Simulation summary

With DFT-HSE06, we obtain for a neutral Zr monovacancy (V_Zr) (next to 3 Hf, 12 Zn and 1 Zr) in ordered Hf₀.₂₅Zr₀.₇₅Zn₂ [P3m1] (36-atom host supercell, chemical potentials taken from the elemental phases) (remark: doubtful: it includes the strain energy of another functional's geometry) a ΔEf of 1.59 eV.

With PET-OMat-S (machine-learned potential), we obtain for a neutral In vacancy (site 3 of 5) in In5GaAl2As8 [Pm] (32-atom cell, from the pure elements) a ΔEf of 3.10 eV.

With DFT-HSE06, we obtain for neutral O in an interstitial position (Oᵢ) in Ca₂Pt₃Zn [R3̄m] (24-atom host supercell, chemical potentials taken from the elemental phases) (remark: doubtful: it includes the strain energy of another functional's geometry) a ΔEf of -0.98 eV.

Calculations on a neutral Sn-on-Hf antisite defect (Sn_Hf) (site 1 of 4) in Hf₄SnSe₉Te [Cm] (30-atom host supercell, chemical potentials taken from the elemental phases) with PET-OMat-S+D3(BJ) (machine-learned potential) yield a ΔEf of 3.22 eV.

Calculations on a neutral As-on-Al antisite defect (As_Al) (next to 6 As) in ordered AlP₀.₅As₀.₅ [R3̄m] (32-atom host supercell, chemical potentials taken from the elemental phases) with DFT-r2SCAN yield a ΔEf of 1.06 eV.

Calculations on a neutral S-on-As antisite defect (S_As) (site 1 of 2) in Sc₄As₃S [Cmmm] (32-atom host supercell, chemical potentials taken from the elemental phases) with DFT-PBEsol yield a ΔEf of -1.19 eV.

Calculations on a neutral Ru-on-Cr antisite in CrRu3 [Imm2] (36-atom cell, Cr-rich) with DFT-r2SCAN yield a ΔEf of -0.56 eV.

With DFT-r2SCAN, we obtain for a neutral Pt-on-Hf antisite defect (Pt_Hf) in Hf₂PtSi₂ [P4/mbm] (40-atom host supercell, chemical potentials taken from the elemental phases) a ΔEf of 1.78 eV.

Calculations on a neutral Hf vacancy in Hf2CSe [P63/mmc] (32-atom cell, from the pure elements) with DFT-HSE06 (remark: doubtful: it includes the strain energy of another functional's geometry) yield a ΔEf of 3.85 eV.

With PET-MAD-S 1.6 (machine-learned potential), we obtain for a neutral Y monovacancy (V_Y) (site 3 of 3) in Y₅C [R3̄m] (Y-rich limit, 24-atom supercell) a ΔEf of 1.56 eV.

With DFT-PBEsol, we obtain for a neutral Zn-on-Rh antisite defect (Zn_Rh) in RhNiZn₂ [P4/mmm] (32-atom host supercell, chemical potentials taken from the elemental phases) a ΔEf of 0.87 eV.

With DFT-HSE06, we obtain for a neutral Al-on-Si antisite in La3AuAl3Si2 [P31m] (27-atom cell, from the pure elements) (remark: doubtful: it includes the strain energy of another functional's geometry) a ΔEf of 0.48 eV.

With DFT-PBEsol, we obtain for a neutral Ge monovacancy (V_Ge) (site 4 of 5) in SnGe₅ [P6₃mc] (Ge-rich limit, 48-atom supercell) (remark: doubtful) a ΔEf of 1.10 eV.

With DFT-HSE06, we obtain for a neutral Zr interstitial (Zrᵢ) in MgZr₆N [P1̄] (24-atom host supercell, chemical potentials taken from the elemental phases) (remark: doubtful: it includes the strain energy of another functional's geometry) a ΔEf of 2.50 eV.

Calculations on a neutral Fe monovacancy (V_Fe) (next to 8 Fe) in Fe₈Co [I4/mmm] (Fe-rich limit, 27-atom supercell) with MACE-MPA-0 (machine-learned potential) yield a ΔEf of 2.21 eV.

With DFT-HSE06, we obtain for a neutral Sr monovacancy (V_Sr) (site 1 of 2) in Sr₃ScIn₁₂ [P4/mmm] (32-atom host supercell, chemical potentials taken from the elemental phases) (remark: doubtful: it includes the strain energy of another functional's geometry) a ΔEf of 1.90 eV.

With r2SCAN+rVV10, we obtain for a neutral S monovacancy (v_S) (site 6 of 8) in NbWV₂S₈ [P3m1] (36-atom host supercell, chemical potentials taken from the elemental phases) (remark: doubtful: it includes the strain energy of another functional's geometry) a ΔEf of 1.60 eV.

Calculations on a neutral P interstitial (Pᵢ) in TaNbMo₅P₇ [P3m1] (42-atom host supercell, chemical potentials taken from the elemental phases) with DFT-r2SCAN yield a ΔEf of 4.85 eV.

Calculations on a neutral Ga-on-Al antisite (site 3 of 3) in Ga3Al3AsSb5 [P3m1] (36-atom cell, from the pure elements) with DFT (LDA) (remark: doubtful: it includes the strain energy of another functional's geometry) yield a ΔEf of 0.26 eV.

With DFT-PBEsol, we obtain for a neutral C monovacancy (V_C) (next to 1 Ta and 5 Ti) in TaTi₄C₅ [I4/m] (30-atom host supercell, chemical potentials taken from the elemental phases) a ΔEf of 0.61 eV.

Calculations on a neutral As monovacancy (V_As) (site 5 of 8) in ordered In₀.₆₂₅Al₀.₃₇₅As [Cm] (32-atom host supercell, chemical potentials taken from the elemental phases) with DFT-HSE06 (remark: doubtful: it includes the strain energy of another functional's geometry) yield a ΔEf of 3.36 eV.

Calculations on a neutral Al-on-Zn antisite (12-fold site) in Au2Zn2Al [P2/c] (30-atom cell, from the pure elements) with BEEF-vdW yield a ΔEf of -0.31 eV.

Calculations on a neutral Ga interstitial (Gaᵢ) in Ca₂Ir₄Ga₃Sn [P4̄m2] (30-atom host supercell, chemical potentials taken from the elemental phases) with PET-MAD-S 1.6 (machine-learned potential) yield a ΔEf of 0.57 eV.

Calculations on a neutral Ba vacancy in LiBaSb [P63/mmc] (24-atom cell, from the pure elements) with DFT-PBEsol (remark: doubtful) yield a ΔEf of 3.84 eV.